Calculated properties

Q: What does hybrid DFT (HSE06) give for a Pt-on-Si substitution (PtSi) in amorphous Hf2Si2N2O5 (site average) (remark: this method failed its lab check in oxides; a learned potential made the glass)?
A: The trap level E_t − E_v (0/1+) is 1.28 eV, the trap depth E_c − E_t (0/1+) is 3.11 eV, the trap level E_t − E_v (1−/0) is 1.81 eV, the trap depth E_c − E_t (1−/0) is 2.57 eV, the trap level E_t − E_v (2−/1−) is 2.13 eV and the trap depth E_c − E_t (2−/1−) is 2.25 eV.

Q: What does r2SCAN+rVV10 give for amorphous Hf68Zr17Al10Si5 oxynitride with 50% N (remark: a learned potential made the glass)?
A: The volumetric mass density is 8.45 g cm⁻³.

Task: estimate the r2SCAN with HSE06's shift result for amorphous Al69B16Si15 oxide (remark: a learned potential made the glass).
Answer: theoretical Tauc gap 6.185 eV and index of refraction (n) for 633 nm light 1.609

Task: estimate the r2SCAN+rVV10 result for amorphous germanium-tellurium-selenium (5 at.% Ge, 76 at.% Te and 19 at.% Se) (remark: a learned potential made the glass; this method failed its lab check; its conductivities tend to be low).
Answer: Allen-Feldman thermal conductivity at 600 K 0.138 W/m-K